Calculated properties

Within LDA, (Ca, Ge)-codoped w-GaN with Ca on 4.17% and Ge on 4.17% of cation sites (fully relaxed Ga$_{44}$Ca$_2$Ge$_2$N$_{48}$ supercell, one special quasi-random structure) (remark: not checked against measurements) is found to have a stiffened longitudinal acoustic velocity along c of 7.92 km s⁻¹.
The reaction 1/2 Cl2(g) → Cl(surface) on initially bare β-Si3N4(10-10), after adsorbing 6.0 Cl per nm² (1.32 nm² cell) was studied in r2SCAN+rVV10 (remark: not checked against measurements; a rebuilt layer, which a real surface needn't reach), where its avg. reaction energy, initial coverage 4.5 nm⁻², final coverage as stated equals -1.05 eV.
An O atom (bonded to 2 In and 2 Zn; 3.89 Å from the defect) at interstitial H (charge -1; as a hydroxyl; nearest metals In at 2.5 Å, In at 2.7 Å, In at 2.8 Å, In at 2.8 Å and In at 3.1 Å) in amorphous indium zinc oxide with an atomic In:Zn ratio of 1:1 was studied in HSE06 on r2SCAN geometries (remark: such values missed their lab check; a learned potential made the glass; it may ionize in a larger cell; metals trap two of the electrons, and in HSE06 such forms are almost never as stable as charge +1), where its C_Q(¹⁷O) equals -2.19 MHz.
[Sn(C$_3$H$_2$O$_4$)(OH)]− in water (distorted trigonal pyramidal, singlet, ligand bound by 2 carboxyl O; ligand, in any protonation state: malonate) was studied in B3LYP-D4/C-PCM with no outer waters, where its Sn–O(carboxyl) bond length equals 2.203 Å and its bond distance between tin and the hydroxyl oxygen equals 2.088 Å.
Interstitial H next to interstitial O in bixbyite In2O3 (Ia-3) (net spin 1 μB at charge +2 and 0 μB at charge +1, in a metastable form at charge +1) was studied in r2SCAN (remark: the pair isn't bound at some charges; this method missed its lab check), where its (2+/+) CTL above the VBM equals 0.00 eV and its (2+/+) CTL below the CBM equals 1.67 eV.
Within ωB97M-V/SMD//B3LYP-D4 with no outer waters, the aqueous [Fe(C$_6$H$_{19}$N$_4$)(OH)(H$_2$O)$_2$]³⁺ ion (distorted octahedral, sextet, ligand bound by 3 amine N, protonated at amine N; ligand, in any protonation state: triethylenetetramine) is found to have an energy of the highest occupied molecular orbital of -9.826 eV, a lowest unoccupied molecular orbital (LUMO) energy (state may be diffuse) of -1.314 eV, a solvation free energy (continuum model) of -1649.7 kJ mol⁻¹ and a μ about the COM of 8.80 D.
the reaction cyclo[CH(SiCl)CHCHCHCH]* → cyclo[CH(Si)CHCHCHCH]* + Cl* on Si-terminated Mo5Si3(110) was studied in rev-vdW-DF2, where its Cl-Si bond length in the transition state (breaking bond) equals 2.89 Å, its magnitude of the imaginary frequency at the transition state in the rigid-slab approximation equals 100 1/cm, its net Bader charge of the adsorbate at the transition state equals -1.64 e and its ZPE correction to E$_a$,fwd equals -0.03 eV.
volume diffusion of zirconium in copper was studied in PBEsol (remark: the same calculation in r2SCAN missed its lab check), where its Zr_Cu–V_Cu pair migration barrier equals 0.71 eV.